First-principles data

We ran PET-OMat-S (machine-learned potential) on the neutral point defect V$_\text{Ga}$ in InGaO$_{3}$ [R32] (40-atom cell, from the pure elements) and found that its formation enthalpy is 8.73 eV.

We ran LAK on the neutral point defect V$_\text{Mg}$ in spinel MgRh$_{2}$O$_{4}$ (28-atom cell, from the pure elements) (remark: doubtful: it includes the strain energy of another functional's geometry) and found that its formation enthalpy is 6.18 eV.

When Ba$_{3}$TiNb$_{2}$O$_{9}$ [P$\bar{3}$m1] is calculated with RPBE (remark: doubtful: it includes the strain energy of another functional's geometry), the E$_{f}$ is -2.90 eV atom⁻¹.

We ran DFT (PBE) on Si$_{3}$Ge [C2] (remark: doubtful: it includes the strain energy of another functional's geometry) and found that its ΔH$_{mix}$ from the P43212 end members Ge and Si is 25.80 meV atom⁻¹.